Task: estimate the r2SCAN+D3(BJ) result for YLuAt$_{6}$ (Amm2, no. 38).
Answer: Y–neighbour distance averaged over the 6 closest atoms 3.145 angstrom

Task: estimate the r2SCAN result for LaY$_{3}$Co$_{4}$ (Imm2, no. 44).
Answer: Y–neighbour distance averaged over the 6 closest atoms 2.913 angstrom

Task: estimate the r2SCAN result for YIn$_{2}$Cu$_{3}$O$_{6}$ (C2/m, no. 12).
Answer: Y–neighbour distance averaged over the 6 closest atoms 2.278 angstrom and In–neighbour distance averaged over the 6 closest atoms 2.190 angstrom

Task: estimate the HSE06 result for yttrium niobate (P2/c, no. 13).
Answer: Y–neighbour distance averaged over the 6 closest atoms 2.328 angstrom